First-principles data

Calculations on hexagonal PdNi (No. 187) with PET-OMat-S (machine-learned potential) yield a lowest optical phonon at the zone centre (negative if imaginary) of 112.8 cm⁻¹. Calculations on Sc2TaNbO8 (P2) with vdW-DF2 yield an electron effective mass of 1.89 electron masses. With TPSS, we obtain for tetragonal NaLaHf₂O₆ (No. 123) a theoretical band gap of 3.6 eV. Calculations on trigonal Au₂CuIn (No. 156) with PBE yield a density of states within about 0.2 eV of the Fermi level of 0.271 states/eV per atom and a mean Fermi velocity of 8.782 10⁵ m/s. With WC, we obtain for Hf2NbTi3C6 (C2/m) (-3.6% biaxial strain in the (001) plane) a density of states within about 0.4 eV of the Fermi level of 0.213 states/eV per atom. Calculations on rhombohedral In₂Al₅As₅Sb₂ (No. 160) (+2% (0001) biaxial strain) with PBE yield a theoretical smallest direct gap of 0.173 eV. Calculations on monoclinic TaMo₃S₆Se₂ (No. 6) (-2% (001) biaxial strain) with GFN1-xTB (tight binding) yield a density of states within about 0.4 eV of the Fermi level of 0.344 states/eV per atom. When InP (F-43m) is measured, the microindentation hardness is 540 kgf/mm² and the longitudinal speed of sound is 4.99 km/s. When InP (cubic, F-43m) is measured, the Debye temperature is 420 K (300 K). When InP (zincblende, F-43m) is measured, the Poisson's ratio is 0.369 (300 K, stress and strain within {111} plane; derived from measured elastic constants, ultrasonic wave velocity) and the transverse speed of sound is 3.1 km/s (300 K). Calculations on wurtzite InP (P63mc) with GFN1-xTB (tight binding) yield an elastic constant C44 of 20.31 GPa, a Poisson's ratio (Hill average) of 0.334, a Vickers hardness (empirical estimate) of 3.813 GPa, a longitudinal speed of sound in a polycrystal of 4.729 km/s, a transverse speed of sound in a polycrystal of 2.360 km/s and an elastic Debye temperature of 263.8 K. With MACE-MPA-0 (machine-learned potential), we obtain for rhombohedral AlInGa₂O₆ (No. 146) a shear modulus (Hill average) of 84.93 GPa, a Young's modulus (Hill average) of 220.8 GPa, an elastic constant C11 of 334.8 GPa, an elastic constant C12 of 148.6 GPa, an elastic constant C13 of 103.8 GPa and an elastic constant C33 of 284.6 GPa. Calculations on monoclinic ScLaSi₂O₇ (No. 5) with MACE-MPA-0 (machine-learned potential) yield a lowest optical phonon at the zone centre (negative if imaginary) of 79.08 cm⁻¹. In the lab, Au2Bi (Fd-3m) shows a density of 15.5 g/cm³ (maldonite, natural mineral) and a = 7.958 Å (maldonite (Cu2Mg type), 298 K, X-ray diffraction). Calculations on maldonite (Au₂Bi) with r2SCAN yield a density of 15.48 g/cm³, a mean distance to the nearest neighbour of 3.002 Å, a lattice constant a of 8.028 Å and a mean distance from the Bi site to its 16 nearest neighbours of 3.365 Å. Experimentally, unstrained Mn3SnN (T1 tetragonal (c/a > 1)) has an ordered moment of 3.5 μB (for Mn, Mn(III) site, approximate, preliminary data, neutron diffraction). Calculations on Mn3SnN (R-3m) (+0.8% biaxial strain in the (0001) plane) with r2SCAN yield a density of states within about 0.4 eV of the Fermi level of 0.412 states/eV per atom and a largest spin moment on one atom of 2.941 μB.